First-principles data

When orthorhombic CsAuIBr₂ in No. 69 is calculated with PBE, the ΔE_mix vs. I4/mmm CsAuBr₃ and I4/mmm CsAuI₃ is -2.031 meV/atom.
When orthorhombic Cs₂Au₂I₅Br in No. 42 is calculated with PBE+D3(BJ) (remark: doubtful: it includes the strain energy of another functional's geometry), the ΔE_mix vs. I4/mmm CsAuBr₃ and I4/mmm CsAuI₃ is 3.158 meV/atom.